Simulation summary

* gaseous Ir(Me-amd)(C2H4)2, Me-amd: N,N'-dimethylacetamidinato: PBE0-D3(BJ) smallest Ir-N interatomic distance, central atom to ligand 2.064 Å, longest Ir–N distance from central atom to ligand 2.071 Å, Ir-L bond length (L bound through C) 2.095 Å, intrinsic atomic orbital partial charge on the central iridium 0.72 e, Q_Bader of the central Ir 0.75 e
* the reaction CH2OH* → HCHO* + H* on Mo(110): r2SCAN+rVV10//rev-vdW-DF2 (remark: not checked against measurements) reaction energy with each species adsorbed separately -1.35 eV
* α-cristobalite SiO2(101) with 4.9 Q3 silanols (single Si-OH) per nm², reaction O-H* + RuCpEt(CO)2 → O-Ru(C5H5)(CO)2* + C2H6 (first ligand exchange), 1.63 nm² surface cell: rev-vdW-DF2//r2SCAN+rVV10 (remark: not checked against measurements) pre-reaction adsorption energy, negative when bound -0.61 eV, energy of reaction between isolated reactants and isolated products -0.61 eV, energy of the separated products relative to the separated reactants, at the best site found -0.67 eV, reaction energy ΔE, separated reactants → adsorbed products (before desorption) -0.79 eV, E_des (product) 0.18 eV
* COH on Si/Ti-terminated Ti5Si3(0001): RPBE//rev-vdW-DF2 (remark: the same calculation in rev-vdW-DF2 missed its lab check; the program warned about an electronic state) formation energy taking CH4(g), H2O(g) and H2(g) as reference states 1.66 eV
* 4H-SiC, niobium at the carbon position, 4H phase, Nb displaced from the quasi-cubic C site on relaxation, +1 charge state, 1×10²⁰ defects per cm³, without phonon-electron scattering, isotropic average: HSE06 (partly with r2SCAN force constants) + T-matrix and Boltzmann transport (remark: the same calculation in r2SCAN missed its lab check on dopants that give free carriers; the defect's scattering is probably a little low; from a small supercell, whose images affect the defect strongly) reduction in lattice thermal conductivity at room temperature 70 %, increase in thermal resistivity at room temperature 5.0 m K/kW
* wurtzite ZnO [P63mc], Si on Zn's site next to a vacancy of Zn, in its lowest form at each charge: HSE (remark: not checked against measurements) ΔE_form at ε_vol = -1.5% (hydrostatic), q = +2, E_F at VBM 44 meV, ΔE_form at ε_vol = +1.5% (hydrostatic), q = +2, E_F at VBM -66 meV, formation energy at -2% (001) biaxial strain relative to the unstrained crystal, charge state +2, Fermi level at the valence band maximum -18 meV, formation energy at +2% (001) biaxial strain relative to the unstrained crystal, charge state +2, Fermi level at the valence band maximum -80 meV, formation enthalpy change of the defect in charge state +2 with uniaxial loading along [100] to -1% strain, preferred orientation, Fermi energy at the valence-band edge 32 meV, formation enthalpy change of the defect in charge state +2 with uniaxial loading along [100] to +1% strain, preferred orientation, Fermi energy at the valence-band edge 18 meV
* 0.25 ML O(fcc)/Ir(111)-(2×2), N atom (bonded to 2 H and N; donating an H bond to O) of intact adsorbed N2H4, adsorbate coverage of 0.98 per nm²: RPBE ΔSCF on r2SCAN+rVV10 geometries (remark: not checked against measurements) N 1s core-electron binding energy shift (ΔCEBE) from N attached to 2 H and another N in an isolated N2H4 molecule, with the adsorbate-free slab's work function added -1.07 eV
* RhAl [Pm-3m, #221], self-supporting film (orientation (100), thickness 0.45 nm), 3 atomic planes, top and bottom surfaces terminated by aluminum: PBEsol on rescaled r2SCAN geometries (remark: this method missed its lab check on elements' work functions; the relaxation wasn't fully converged) WF 4.27 eV
* polar orthorhombic (Pca21) ZrO2 with Mg on 3.12% of the cation sites and compensating vacancies on 1.56% of the O sites, clamped to the polar phase's (001) plane at -2% biaxial strain, in its own lowest orientation, one quasi-random Zr31MgO63 cell: r2SCAN+rVV10 Bader charge of Mg (average) 1.77 e, Bader charge of Zr (average) 2.69 e, Bader charge of O (average) -1.35 e
* amorphous InGaZnO4 of low density (5.53 g/cm³), O atom (bonded to 2 In and 2 Zn at 1.89 to 2.21 Å), defect-free, quenched sample 5: HSE06 on r2SCAN geometries (remark: such values missed their lab check; a learned potential made the glass) ¹⁷O quadrupole coupling constant (C_Q) 1.71 MHz
* gas-phase dissociative ionization e⁻ + MoCpCl → MoCl + Cp⁺ + 2 e⁻: B2GP-PLYP-D3(BJ)//ωB97X-D3(BJ) (remark: not checked against measurements) reaction threshold energy from thermochemistry at 0 K 12.31 eV
* Ru(0001) with a quarter monolayer of atomic oxygen adsorbed at hcp hollows in a (2×2) arrangement, C atom (bonded to 3 H and C; one of 2 alike) of intact adsorbed AlMe2(OiPr), adsorbate coverage of 0.99 per nm²: RPBE ΔSCF on r2SCAN+rVV10 geometries (remark: its lab check passed, but had no case like this) C 1s BE (vs. E_F, one-point calibration to experiment) 284.21 eV
* outward fluorine transport at the MoSi2(112) surface (tetragonal phase, Si termination), from the preferred subsurface site in the top 2.15 Å to the preferred adsorption site, at 1.2 F atoms per nm²: RPBE + harmonic transition-state theory on rescaled rev-vdW-DF2 geometries and vibrations (remark: not checked against measurements; a host atom moved far off its site; the saddle leads to a state with a displaced host atom) decadic logarithm of the 200 °C rate coefficient in s⁻¹ 3.5, decadic logarithm of the 300 °C rate coefficient in s⁻¹ 5.2, decadic logarithm of the 400 °C rate coefficient in s⁻¹ 6.3
* amorphous In-Ga-Zn oxide (In:Ga:Zn = 4:1:1), In atom (neighbours O at 2.12, 2.13, 2.14, 2.15 and 2.18 Å; nearest metal In at 2.99 Å; 2.16 Å from the defect) with the most spin in its sphere at an O vacancy (charge +1; the missing O was bonded to 4 In; nearest metals In at 2.2 Å, In at 2.3 Å, In at 2.5 Å, In at 2.7 Å and Ga at 3.3 Å): HSE06 on r2SCAN geometries (remark: a learned potential made the glass; it may ionize in a larger cell; this form is never the stable one in HSE06) s contribution to the local spin moment in the PAW sphere 0.052 electrons, atomic p spin population (PAW sphere) 0.036 electrons, d-projected spin population within the atomic PAW sphere 0.010 electrons
* CH3CHO surface species on a RuAl(100) slab with aluminum termination: RPBE//rev-vdW-DF2 (remark: the same calculation in rev-vdW-DF2 missed its lab check) E_ads (negative if bound) -1.03 eV, formation energy taking CH4(g), H2O(g) and H2(g) as reference states 1.67 eV
* the second transition state in the aqueous cleavage of the Hf-O bond of Hf(OH)3-OTi(OH)3 (a cluster model of doped or mixed HfO2) by F⁻, 3 further explicit waters, etchant at 1 mol/L, a path on which the metal first binds the new group; at this point: H transfer: B3LYP-D4/C-PCM length of the Hf–O bond to the leaving group 2.143 Å, abs(ν_imag) 424 cm-1
* O_i defect in amorphous In-Ga oxide, cation ratio In:Ga = 1:5, site where the 0 charge state forms a peroxide anion, each O coordinated to two Ga, at 1.97 and 2.01 Å for one O and 1.92 and 2.02 Å for the other: HSE06 (relaxed in HSE06) (remark: a learned potential made the glass; not checked against measurements, and a related check on crystals missed; one site in one model) (-/0) acceptor level below the conduction band 0.62 eV, (2-/-) double acceptor level below the conduction band 1.98 eV, (2-/0) transition level above the valence band 1.78 eV, (-/0) acceptor level above the valence band 2.46 eV, (2-/-) double acceptor level above the valence band 1.10 eV
* freestanding ZrO2 membrane with (111) faces and 5 cation layers, derived from the polar oIII polymorph (Pca2_1), polar axis: c, biaxial strain: -3%, adsorbates per 43 Å² cell: 1 OH⁻ (positive face) + 1 H⁺ (negative face): r2SCAN+rVV10 (remark: not checked against measurements) mean d(M–O_2c) at the P⁻ surface 1.99 Å, avg. O Bader charge (bound to 2 cations, negative polar face) -1.27 e, mean d(M–O_3c) at the P⁻ surface 2.13 Å, avg. O Bader charge (bound to 3 cations, negative polar face) -1.33 e, mean d(M–O_4c) at the P⁻ surface 2.17 Å, avg. O Bader charge (bound to 4 cations, negative polar face) -1.34 e
* clean (111) facet of Cu, reaction SiMe2(NMe2)2 → SiMe2(NMe2)* + NMe2* (SiMe2(NMe2)2 = bis(dimethylamino)dimethylsilane), 0.88 nm² supercell: optB88-vdW//r2SCAN+rVV10 (remark: r2SCAN+rVV10 missed its lab check on barriers; a lower path may exist; crowded by its periodic images) E_a from the adsorbed state 1.46 eV, E_TS relative to the separated reactants 0.52 eV
* the reaction Al(CH3CH(CH2)CH3)* → Al* + CH3CH(CH2)CH3* on Al/Sc-terminated Al3Sc(111) precovered with 13.8 Al per nm², 1.16 nm² cell: rev-vdW-DF2 (remark: this method missed its lab check on clean surfaces' barriers) forward activation barrier from the adsorbed reactant 0.84 eV, reverse barrier referenced to the products adsorbed separately 0.44 eV, ΔE_a,app (covered − clean), with gas-phase reference states -0.07 eV
* amorphous mixed oxide of indium, gallium and zinc in the atomic proportions 1:3:2, Zn atom (bonded to 3 O; to 4 O without the defect; 3.59 Å from the defect) at an O vacancy holding two H (charge +2; as one H on metal and a hydroxyl; the missing O was bonded to 2 In and 1 Ga; nearest metals Ga at 1.9 Å, In at 2.1 Å, In at 2.2 Å, Ga at 3.2 Å and Ga at 3.2 Å): r²SCAN (remark: such values missed their lab check; a learned potential made the glass) ⁶⁷Zn quadrupole coupling C_Q (eQV_zz/h) 50.2 MHz, electric field gradient asymmetry parameter 0.40
* surface step cyclo[CH2CHCHCHCH2CHCHCH]* → cyclo[CH2CHCHCHCHCHCHCH]* + H* on the Al-terminated θ-CuAl2(001) surface: rev-vdW-DF2 (remark: not checked against measurements) reaction energy with each species adsorbed separately 0.44 eV
* β-Si3N4(0001) with 6.0 OH and 6.0 NH per nm², C atom (in C6H18HfN3; bonded to 3 H and N; one of 6 alike) of the adsorbed product of the step O-H* + Hf(NMe2)4 → O-Hf(NMe2)3* + HNMe2, coverage 0.67 per nm²: r2SCAN+rVV10 (remark: the surface is metastable, as it has a lower form; the product may have lower forms) min. C-H bond distance 1.09 Å, max. C-H bond distance 1.10 Å, r(C-N) 1.44 Å, vertical distance above the highest heavy atom of the adsorbate-free surface 3.6 Å
* aqueous-phase OH⁻ attack cleaving the Sn–N linkage of the Sn(OH)3-NHSn(OH)3 cluster representing an oxidized tin nitride surface, 3 more waters included explicitly, 1 mol dm⁻³ etchant, proceeds by hydrolysis: LC-ωPBE-D3(BJ)/SMD//B3LYP-D4 (remark: this method missed its lab check; the change with temperature is unreliable; the metal has fewer neighbors than in many solids, so may react far more easily than its film; the metal may hold too few waters; ωB97M-V's barriers on metals are below measured ones; forms with a further bridge, which can be much lower, were left out) log10(k_Eyring/s⁻¹) per bond at 80 °C with 1 mol/L etchant 4.8
* outward diffusion of B at the Ru/Si-terminated CsCl-type RuSi(110) surface, from the preferred subsurface site in the top 2.15 Å to the preferred adsorption site, at 1.4 B atoms per nm²: BEEF-vdW on rescaled rev-vdW-DF2 geometries (remark: not checked against measurements; a host atom moved far off its site) overall classical barrier height (ZPE excluded) 0.03 eV
* gas-phase dissociation Ta(iPr)Cl4 → Ta(iPr)Cl3 + Cl: r2SCAN-D4//ωB97X-D3(BJ) (remark: not checked against measurements) bond dissociation energy at 0 K 3.97 eV
* reaction cyclo[CH(Si)CHCHCHCH]* → (Cp)* + Si* on Si-terminated ZrSi2(021) (axes c < a < b): harmonic transition-state theory on optB88-vdW//rev-vdW-DF2 (remark: the same calculation in rev-vdW-DF2 missed its lab check on barriers; the saddle has no imaginary mode on a rigid slab) log₁₀ of the forward rate constant k_f (s⁻¹) at 200 °C 8.7, log₁₀ of the forward rate constant k_f (s⁻¹) at 300 °C 9.3, log₁₀ of the forward rate constant k_f (s⁻¹) at 400 °C 9.7, log₁₀(k_−1/s⁻¹), reverse step, per site with θ = 1 for each reacting adsorbate, T = 300 °C 7.7
* C49 TiSi2: r²SCAN (remark: not checked against measurements) combined area of the spin-up and spin-down Fermi surfaces 13.4 Å⁻², v_F (Fermi-surface average) 5.11 ×10⁵ m/s, g(E_F), electronic density of states per atom at the Fermi level 0.249 states/(eV atom)
* TiIrGe [Pnma, #62], structure optimized with r2SCAN, axes chosen so that c > a > b: LAK + Boltzmann transport with a constant mean free path (remark: not checked against measurements) relative resistivity change in a transverse magnetic field (orbital effect, averaged over three axes, B times mean free path of 100 T nm) 0.96 %, relative resistivity change in a transverse magnetic field (orbital effect, averaged over three axes, B times mean free path of 1000 T nm) 35 %, longitudinal orbital MR (three-axis average, field × mean free path = 100 T nm) 0.67 %, longitudinal orbital MR (three-axis average, field × mean free path = 1000 T nm) 19 %
* amorphous mixed oxide of indium, gallium and zinc in the atomic proportions 1:3:6, O atom (bonded to 1 In and 3 Zn; 2.73 Å from the defect) at an O vacancy holding one H (charge -1; as H on metal; the missing O was bonded to 1 Ga and 3 Zn; nearest metals Zn at 1.4 Å, Zn at 1.4 Å, Zn at 1.6 Å, Zn at 3.4 Å and Zn at 3.4 Å): r²SCAN (remark: such values missed their lab check; a learned potential made the glass; metals trap two of the electrons, and in HSE06 such forms are almost never as stable as charge +1) ¹⁷O quadrupole coupling constant (C_Q) 2.40 MHz, electric field gradient asymmetry parameter 0.36
* gas-phase dissociative ionization e⁻ + BMe3(NH3) → BMe2(NH3) + CH3⁺ + 2 e⁻: ωB97M-V//ωB97X-D3(BJ) (remark: not checked against measurements) reaction threshold energy from thermochemistry at 0 K 13.94 eV
* monoclinic (P21/c) ZrO2 with Ba on 3.12% of the cation sites and compensating vacancies on 1.56% of the O sites, clamped to the polar phase's (001) plane at +3% biaxial strain, in its own lowest orientation, one quasi-random Zr31BaO63 cell: r2SCAN+rVV10 volume per cation site 35.93 Å³, (σ_xx + σ_yy)/2 with z along the plane normal, tensile positive 3.0 GPa